First-principles data

compound  space group  theory  VB1–VB2 splitting [eV]
Rb2K3S3  I4/m  r2SCAN+rVV10  0.00